[r²SCAN ΔSCF on r²SCAN+rVV10 geometries] α-cristobalite SiO2 (101) with silanol number αOH = 4.9 nm⁻² (single silanols), O atom (in a molecule with no bond to the surface; bonded to H and O; accepting an H bond from O, donating an H bond to O) of intact adsorbed H2O2, coverage 0.61 per nm² (remark: its lab check passed, but had no case like this; less sure, as electrons probably drifted into a level that the hole pulls down): O 1s BE (vs. E_vac of the adsorbate-free surface, one-point calibration to experiment) = 540.28 eV, O 1s relative binding energy (substrate line set to zero) = 2.31 eV, final-state component of the O 1s CLS (referenced to the substrate line) = 0.43 eV